- FeCo₈ in I4/mmm: r2SCAN+rVV10 net magnetic moment 1.9 μB per atom
- Ba3Ir(CN)3 in P63/m, (0001) surface: r²SCAN surface energy 0.6 J/m²
- RhPb₂ in I4/mcm: r²SCAN net magnetic moment 0.0 μB per atom
- Sc₃SnN₂ in P6₃/mmc, (101̄0) face: r²SCAN work function 3.1 eV
- Ti₃Tc₂Pd in P4/mmm: r²SCAN calculated band gap 0.0 eV
- MgHgZn2S4 in I-42m: r²SCAN shear modulus 25 GPa, Young's modulus 66 GPa
- Ruddlesden-Popper Sr₃Fe₂O₆ in I4/mmm: r2SCAN+rVV10 density 5.24 g/cm³, energy above competing phases -25 meV/atom, cohesive energy 5.56 eV/atom
- BiInS in Pnma: r2SCAN+rVV10 volume 29 Å³ per atom
- Rh₄Zn₃Al in I4/mmm: r²SCAN volume 13 Å³ per atom
- Zr₂Ti₃Os in R3̄m, (112̄3) face: r²SCAN surface energy 2.2 J/m²
- CaLu₂ZrN₄ in Fmm2, V_N×, in the nitrogen-rich limit: r²SCAN formation energy 3.3 eV
- AgMgGaSe₃ in I4̄2d: HSE06 calculated band gap 2.0 eV
- Hf₃Ir₄Al₈ in Fm3̄m: r²SCAN formation energy -1.0 eV per atom
- Co₄Pt₅ in I4/mmm: r²SCAN density 16.41 g/cm³, energy above competing phases 38 meV/atom, cohesive energy 5.33 eV/atom, states at Fermi level 0.55 per eV per atom
- Mn₃FeGe₂ in Ibam, NSP calculation: r2SCAN+rVV10 calculated band gap 0.0 eV
- chalcopyrite copper aluminum sulfide: r2SCAN+rVV10 surface energy of the lowest termination of (001) 0.971 J/m²